compound  system  method  remark  ionization potential (IP) [eV]
SnGeO4  two-dimensional crystal  PBE  -  8.4
GeSSe  sheet  PBE+D3(BJ)  doubtful  5.9
AlCl3  two-dimensional crystal  HSE06@PBE  -  8.9
MoWTe4  two-dimensional crystal  HSE06@PBE  -  4.9
CdMg3O4  sheet  HSE06@PBE  doubtful  6.0
GaIn5Se6  two-dimensional crystal  rVV10  doubtful  6.0
CuF2  two-dimensional crystal, under an in-plane biaxial strain of -1.2%  HSEsol  -  9.9
ZnCdCl4  two-dimensional crystal, under an in-plane biaxial strain of +1%  PW91  -  8.0
ZrSe2  sheet  r2SCAN  -  6.0
AlAuSe2  two-dimensional crystal, under an in-plane biaxial strain of +1.5%  PBE  doubtful  5.3
GaInSSe  two-dimensional crystal, uniaxially strained in-plane by +2.4%, normal to a shortest lattice vector  r2SCAN  -  6.3
CdSnSeTe  two-dimensional crystal  r2SCAN  -  4.7
Sb3InSe2Te4  two-dimensional crystal, uniaxially strained in-plane by +1.5%, normal to a shortest lattice vector  PBE  doubtful  5.0
GaS  two-dimensional crystal  PBE+D4  -  6.4
PtSnS4  two-dimensional crystal, under an in-plane biaxial strain of -1%  PBEsol  -  6.2
BiScSe2Te  two-dimensional crystal  r²SCAN+D3(BJ)  doubtful  5.1